Calculated properties

Task: estimate the hybrid DFT (HSE06) result for the (100) surface of Pt5Cu (C2/m) (11.6 Å film).
Answer: work function 5.9 eV

Task: estimate the r2SCAN+rVV10 result for the (10-10) surface of Mo3Co3Al2 (R32) (8.0 Å film).
Answer: work function 4.6 eV

Q: What does hybrid DFT (HSE06) give for LaSc2Ga4 (Immm)?
A: The calculated band gap is 0.0 eV.

Q: What does DFT (PBEsol) give for Ag5Cu (Amm2)?
A: The bulk modulus is 123 GPa.

Task: estimate the HSEsol result for the (010) surface of Y5ZrSb6 (C2/m) (12.8 Å film).
Answer: density of states within about 0.2 eV of the Fermi level 0.247 states/eV per atom

Q: What does DFT (PBEsol) give for MgLa2FeSe6 (R-3)?
A: The energy of formation is -1.2 eV per atom.

Q: What does r2SCAN+rVV10 give for neutral ruthenium on the niobium site (Ru_{Nb}) in NbRuNiAl (I-4m2) (32-atom cell)?
A: The density of states within about 0.4 eV of the Fermi level is 0.584 states/eV per atom.

Task: estimate the DFT (PBEsol) result for Ba2ZnAl2 (Immm) (remark: without LO-TO splitting).
Answer: top optical phonon 292 cm⁻¹